First-principles data

Task: estimate the HSEsol result for Cd2Mg2STe3 (#8) (at 1 GPa).
Answer: computed smallest direct gap 2.106 eV

Task: estimate the r2SCAN+D3(BJ) result for InAl4P5 (Imm2) (+6.75% shear strain between [100] and [001]).
Answer: computed smallest direct gap 1.731 eV

Q: What does r2SCAN+rVV10 give for indium(III) phosphate (#141) (on the lattice of LuPO4)?
A: The computed smallest direct gap is 3.598 eV.

Q: What does hybrid DFT (HSE06) give for InAl4P3As2 (I-4m2)?
A: The computed smallest direct gap is 1.896 eV, the arithmetic mean of the Voigt and Reuss shear moduli is 44.03 GPa, the Young's modulus E in the Hill approximation is 111.7 GPa, the C11 is 148.8 GPa, the C12 is 33.60 GPa and the C13 is 60.24 GPa.

Task: estimate the B3PW91 result for Sc2Sr3O5Te (#123).
Answer: computed smallest direct gap 3.812 eV

Q: What does hybrid DFT (HSE06) give for Al4YLa3S12 (#6)?
A: The computed smallest direct gap is 3.284 eV.

Task: estimate the hybrid DFT (HSE06) result for Al2InN3 (#164) (+1.6% uniaxial strain along [11-20], other dimensions held).
Answer: computed smallest direct gap 4.023 eV

Q: What does hybrid DFT (HSE06) give for In2LiAuO4 (#187) (at 4 GPa)?
A: The computed smallest direct gap is 2.502 eV.